{"compound": "MoAl5", "space_group": "P-1", "system": "neutral aluminum monovacancy (VAl) (next to 10 Al and 2 Mo), periodic cell with 36 atoms", "method": "GGA-PBE", "N(E) within ~0.4 eV of E_F [states/eV per atom]": 0.222}
{"compound": "GeBiTe2", "space_group": "R-3m", "system": "neutral bismuth monovacancy (VBi), periodic cell with 28 atoms", "method": "GGA-PBEsol", "remark": "doubtful", "N(E) within ~0.4 eV of E_F [states/eV per atom]": 0.374}
{"compound": "HfZrN2", "space_group": "P-6m2", "system": "carbon substituting for nitrogen (CN), 1 of 18 replaced", "method": "GGA-PBE", "N(E) within ~0.4 eV of E_F [states/eV per atom]": 0.255}
{"compound": "MoWSi4", "space_group": "Cmmm", "system": "neutral molybdenum monovacancy (VMo), periodic cell with 36 atoms", "method": "GGA-PBEsol", "N(E) within ~0.4 eV of E_F [states/eV per atom]": 0.126}
{"compound": "PtCuAl2", "space_group": "P4mm", "system": "gold substituting for platinum (AuPt), 1 of 8 replaced", "method": "r2SCAN meta-GGA", "N(E) within ~0.4 eV of E_F [states/eV per atom]": 0.301}
{"compound": "Ni", "space_group": "Fm-3m", "system": "neutral C interstitial, 27-atom cell", "method": "DFT-LDA", "N(E) within ~0.4 eV of E_F [states/eV per atom]": 1.442, "spin polarization near the Fermi level [%]": -54.75, "net magnetic moment of the simulation cell (spin only) [μ_B]": 12.8, "max. atomic spin moment m_s [μ_B]": 0.614}
{"compound": "W3GaN", "space_group": "Pm-3m", "system": "sulfur substituting for nitrogen (SN), 14.3% S-doped", "method": "GGA-PBE", "N(E) within ~0.4 eV of E_F [states/eV per atom]": 0.445}
{"compound": "TiW7", "space_group": "Cmmm", "system": "tantalum substituting for tungsten (TaW) (site 1 of 4), 3.57% Ta-doped", "method": "r2SCAN meta-GGA", "N(E) within ~0.4 eV of E_F [states/eV per atom]": 0.548}
{"compound": "Ru3IrO8", "space_group": "C2/m", "system": "neutral ruthenium monovacancy (VRu) (site 2 of 2), periodic cell with 24 atoms", "method": "GGA-PBEsol", "N(E) within ~0.4 eV of E_F [states/eV per atom]": 0.624}
{"compound": "In3PSb2", "space_group": "P3m1", "system": "Sn substituting for In (next to 4 Sb), 1 in 12", "method": "GGA-PBEsol", "N(E) within ~0.4 eV of E_F [states/eV per atom]": 0.128}
{"compound": "YAgMg", "space_group": "P31m", "system": "neutral magnesium monovacancy (VMg) (9-fold site), periodic cell with 27 atoms", "method": "r2SCAN+D3(BJ)-ATM", "N(E) within ~0.4 eV of E_F [states/eV per atom]": 0.841}
{"compound": "FeCoNi", "space_group": "P3m1", "system": "zinc substituting for cobalt (ZnCo), 25% Zn-doped", "method": "r2SCAN meta-GGA", "N(E) within ~0.4 eV of E_F [states/eV per atom]": 0.782, "spin polarization near the Fermi level [%]": -62.54, "net magnetic moment of the simulation cell (spin only) [μ_B]": 18.9, "max. atomic spin moment m_s [μ_B]": 2.790}
{"compound": "Ge3C2S2", "space_group": "P3", "system": "chlorine substituting for sulfur (ClS) (3-fold site), 1 of 8 replaced", "method": "r2SCAN meta-GGA", "N(E) within ~0.4 eV of E_F [states/eV per atom]": 0.209}
{"compound": "CoNiSi2", "space_group": "P21", "method": "r2SCAN meta-GGA", "N(E) within ~0.4 eV of E_F [states/eV per atom]": 0.356}
{"compound": "ZrNb3C2N2", "space_group": "P3m1", "system": "neutral interstitial hydrogen (H(i)), periodic cell with 32 atoms", "method": "LAK", "N(E) within ~0.4 eV of E_F [states/eV per atom]": 0.330}
{"compound": "Be2Cu", "space_group": "Fd-3m", "method": "BLYP", "N(E) within ~0.4 eV of E_F [states/eV per atom]": 0.167}
{"compound": "Al2Cu", "space_group": "Cmcm", "system": "mercury substituting for aluminum (HgAl) (next to 8 Al and 4 Cu), 1 of 24 replaced", "method": "r2SCAN+D4", "N(E) within ~0.4 eV of E_F [states/eV per atom]": 0.308}
{"compound": "L12 Fe3Ga", "space_group": "Pm-3m", "system": "zinc substituting for gallium (ZnGa), 25% Zn-doped", "method": "DFT-LDA", "N(E) within ~0.4 eV of E_F [states/eV per atom]": 0.826, "spin polarization near the Fermi level [%]": -12.31, "net magnetic moment of the simulation cell (spin only) [μ_B]": 26.3, "max. atomic spin moment m_s [μ_B]": 2.163}
{"compound": "cubic Laves phase YIr2", "system": "silver substituting for iridium (AgIr), 1 of 16 replaced", "method": "GGA-PBEsol", "N(E) within ~0.4 eV of E_F [states/eV per atom]": 0.688}
{"compound": "Pt2SSe3", "space_group": "P3m1", "system": "chlorine substituting for selenium (ClSe) (site 1 of 6), 1 of 18 replaced", "method": "PBE+D3(BJ)", "N(E) within ~0.4 eV of E_F [states/eV per atom]": 0.271}
{"compound": "NbMoTe4", "space_group": "P-6m2", "system": "neutral interstitial tellurium (Te(i)), periodic cell with 24 atoms", "method": "r2SCAN+SOC", "N(E) within ~0.4 eV of E_F [states/eV per atom]": 0.305}
{"compound": "HfTaSi", "space_group": "Pnma", "method": "GGA-PBEsol", "N(E) within ~0.4 eV of E_F [states/eV per atom]": 0.500}
{"compound": "PbFe2ZrO6", "space_group": "R3", "method": "GGA-PBE", "remark": "not the ground state; doubtful: the average over energy may be far from the value at the Fermi level itself, and can even change the other way", "N(E) within ~0.4 eV of E_F [states/eV per atom]": 0.246, "spin polarization near the Fermi level [%]": -10.72}
{"compound": "Hf2SSe2Te", "space_group": "P3m1", "method": "rev-vdW-DF2", "remark": "doubtful", "N(E) within ~0.4 eV of E_F [states/eV per atom]": 0.158}